DFT results

We ran DFT (r2SCAN) on Ge (Fd-3m) doped with 1.85 at.% substitutional Sb (8.1×10²⁰ cm⁻³) (periodic dopants in the neutral charge state, undoped r2SCAN lattice vectors, spin-orbit effects omitted, bottom of the conduction band taken at L) (remark: not checked against measurements) and found that its ratio of doped to pristine band group velocity at the Fermi level, with supercell folding corrected for is 1, its spectral weight retained by the unfolded band at E_F is 98 %, its fraction of the band's weight on antimony at the Fermi surface is 4.4 % and its host band weight on the substitution site before doping (at the Fermi surface) is 1.9 %.
We ran TASK on r2SCAN geometries on Sn-doped 4H-SiC (P6₃mc, 0.781% of Si sites substituted, 3.8×10²⁰ cm⁻³) (ordered array of neutral impurities on hexagonal (h) sites, 4 nearest-neighbor C, pure host's r2SCAN lattice, local symmetry 3m, spin-orbit coupling neglected) (remark: not checked against measurements; another form is close in energy, and other methods may prefer it) and found that its v_doped/v_undoped (conduction band velocity, supercell folding corrected, at the filling level for one electron per dopant) is 0.99, its spectral weight retained by the unfolded CB at the energy that one electron per dopant would fill it to is 99 %, its Sn-derived fraction of the conduction band (CB) at the nominal Fermi level for one electron per impurity is 0.6 % and its projected weight of the undoped conduction band on the atom to be replaced, at the level one electron per dopant would reach is 0.6 %.
When hexagonal ZnO (P63mc) with F substituting for 6.25% of the O atoms (2.6×10²¹ cm⁻³) (neutral dopants in a periodic supercell, undoped r2SCAN lattice parameters, without SOC) is calculated with HSE06 on r2SCAN geometries (remark: not checked against measurements), the ratio of doped to pristine band group velocity at the Fermi level, with supercell folding corrected for is 1.02, the spectral weight retained by the unfolded band at E_F is 96 %, the fraction of the band's weight on fluorine at the Fermi surface is 2.6 % and the host band weight on the substitution site before doping (at the Fermi surface) is 3.6 %.
We ran DFT (r2SCAN) on crystalline Si3Ge (P-4m2) with 1.9×10²⁰ cm⁻³ of B impurities at 1.56% Ge-site occupancy (ordered alloy, neutral dopants in a periodic supercell, undoped r2SCAN lattice parameters, without SOC) (remark: not checked against measurements) and found that its ratio of doped to pristine band group velocity at the Fermi level, with supercell folding corrected for is 0.99, its spectral weight retained by the unfolded band at E_F is 98 %, its fraction of the band's weight on boron at the Fermi surface is 0.8 % and its host band weight on the substitution site before doping (at the Fermi surface) is 0.6 %.
When crystalline Si3Ge (P-4m2) with 7.5×10²⁰ cm⁻³ of Sn impurities at 2.08% Si-site occupancy (ordered alloy, periodic array of neutral dopants, site beside 2 Si and 2 Ge, at the undoped r2SCAN lattice, site symmetry mm2, no spin-orbit coupling) is calculated with TASK on r2SCAN geometries (remark: not checked against measurements; another form is close in energy, and other methods may prefer it), the v_doped/v_undoped (conduction band velocity, supercell folding corrected, at the filling level for one electron per dopant) is 0.99, the spectral weight retained by the unfolded CB at the energy that one electron per dopant would fill it to is 99 %, the Sn-derived fraction of the conduction band (CB) at the nominal Fermi level for one electron per impurity is 2.0 % and the projected weight of the undoped conduction band on the atom to be replaced, at the level one electron per dopant would reach is 1.5 %.
We ran DFT (r2SCAN) on Si (Fd-3m) with Bi on 0.781% of the Si sites (3.9×10²⁰ cm⁻³) (periodic array of neutral dopants, at the undoped r2SCAN lattice, no spin-orbit coupling) (remark: not checked against measurements) and found that its ratio of doped to pristine band group velocity at the Fermi level, with supercell folding corrected for is 0.99, its spectral weight retained by the unfolded band at E_F is 86 %, its fraction of the band's weight on bismuth at the Fermi surface is 4.4 % and its host band weight on the substitution site before doping (at the Fermi surface) is 0.8 %.
We ran HSE06 on r2SCAN geometries on β-Ga2O3 (C2/m) with Zr on 8.33% of the Ga sites (3.2×10²¹ cm⁻³) (periodic array of neutral dopants, site beside 6 O, at the undoped r2SCAN lattice, no spin-orbit coupling) (remark: not checked against measurements) and found that its ratio of doped to pristine band group velocity at the Fermi level, with supercell folding corrected for is 0.88, its spectral weight retained by the unfolded band at E_F is 72 %, its fraction of the band's weight on zirconium at the Fermi surface is 16 % and its host band weight on the substitution site before doping (at the Fermi surface) is 4.1 %.
When Mo-doped β-Ga2O3 (C2/m, 8.33% of Ga sites substituted, 3.2×10²¹ cm⁻³) (periodic supercell, dopant charge state q = 0, site next to 6 O, undoped r2SCAN cell parameters, SOC not included) is calculated with LAK on r2SCAN geometries (remark: not checked against measurements), the v_doped/v_undoped (conduction band velocity, supercell folding corrected, at the filling level for one electron per dopant) is 0.90, the spectral weight retained by the unfolded CB at the energy that one electron per dopant would fill it to is 86 %, the Mo-derived fraction of the conduction band (CB) at the nominal Fermi level for one electron per impurity is 7.7 % and the projected weight of the undoped conduction band on the atom to be replaced, at the level one electron per dopant would reach is 4.0 %.
We ran HSE06 on r2SCAN geometries on InGaZnO4 (space group R3m) doped with 1.4×10²¹ cm⁻³ Nb on 11.1% of the Zn sites (layered Ga/Zn ordering, periodically repeated neutral impurities, r2SCAN lattice of the pure host crystal, spin-orbit coupling not included) (remark: not checked against measurements; its carriers are neither clearly free nor bound) and found that its v_doped/v_undoped (conduction band velocity, supercell folding corrected, at the filling level for one electron per dopant) is 1.01, its spectral weight retained by the unfolded CB at the energy that one electron per dopant would fill it to is 97 %, its Nb-derived fraction of the conduction band (CB) at the nominal Fermi level for one electron per impurity is 1.6 % and its projected weight of the undoped conduction band on the atom to be replaced, at the level one electron per dopant would reach is 0.9 %.
We ran DFT (r2SCAN) on F-doped β-Ga2O3 (C2/m, 2.78% of O sites substituted, 1.6×10²¹ cm⁻³) (neutral dopant in a periodic supercell, site coordinated by 3 Ga (1 tetrahedral), undoped r2SCAN lattice parameters, C_s site symmetry, without SOC) (remark: not checked against measurements; another form is close in energy, and other methods may prefer it) and found that its ratio of doped to pristine band group velocity at the Fermi level, with supercell folding corrected for is 1, its spectral weight retained by the unfolded band at E_F is 97 %, its fraction of the band's weight on fluorine at the Fermi surface is 1.2 % and its host band weight on the substitution site before doping (at the Fermi surface) is 1.5 %.
We ran TASK on r2SCAN geometries on InGaZnO4 (R3m) with Al on 4% of the Zn sites (4.9×10²⁰ cm⁻³) (crystal with Ga and Zn in separate layers, periodic array of neutral dopants, at the undoped r2SCAN lattice, no spin-orbit coupling) (remark: not checked against measurements) and found that its ratio of doped to pristine band group velocity at the Fermi level, with supercell folding corrected for is 1, its spectral weight retained by the unfolded band at E_F is 99 %, its fraction of the band's weight on aluminum at the Fermi surface is 0.1 % and its host band weight on the substitution site before doping (at the Fermi surface) is 0.3 %.
We ran TASK on r2SCAN geometries on Ga-doped 4H-SiC (P6₃mc, 1.56% of Si sites substituted, 7.6×10²⁰ cm⁻³) (ordered array of neutral impurities on hexagonal (h) sites, 4 nearest-neighbor C, pure host's r2SCAN lattice, local symmetry 3m, spin-orbit coupling neglected) (remark: not checked against measurements; another form is close in energy, and other methods may prefer it) and found that its ratio of doped to pristine band group velocity at the Fermi level, with supercell folding corrected for is 0.94, its spectral weight retained by the unfolded band at E_F is 75 %, its fraction of the band's weight on gallium at the Fermi surface is 4.4 % and its host band weight on the substitution site before doping (at the Fermi surface) is 0.4 %.